First-principles data

At the r²SCAN+rVV10 level, Cu2TiBr6 in C2/m shows a magnetic moment per atom of 0.00 μB per atom.

According to DFT (r2SCAN), CaNp2B6 in P6/mmm, hexagonal has a density of 8.92 g cm⁻³, a decomposition energy (negative if stable) of 166 meV/atom, a cohesive energy of the solid of 5.67 eV per atom and a DOS at EF of 0.52 per eV per atom.

According to hybrid DFT (HSE06), Mg6Pb2Si in Immm has a calculated Eg^dir of 0.36 eV.

At the r²SCAN+rVV10 level, Rb2Mn3Te4 in P42/mcm shows a largest atom-resolved magnetic moment of 4.31 μ_B, a μ0M of 0.00 T and an energetic preference for ferromagnetism over the lowest-lying alternative ordering of -242 meV per magnetic atom.